DFT results

Within PBEsol, the (11$\bar{2}$0) InGaPSb surface (space group R3m) (film 4.2 angstroms in thickness) is found to have a CBM depth below vacuum of 3.74 eV.
Within PBE, a two-dimensional crystal of Sb$_2$Se$_2$Te (remark: doubtful) is found to have a CBM depth below vacuum of 4.12 eV.
the (010) hafnium titanate surface (space group Pc) (film 14.8 angstroms in thickness) was studied in LDA, where its CBM depth below vacuum equals 4.62 eV.
Within HSE06@PBE, the (010) monoclinic lithium metaborate surface (film 10.9 angstroms in thickness) is found to have a CBM depth below vacuum of 0.87 eV.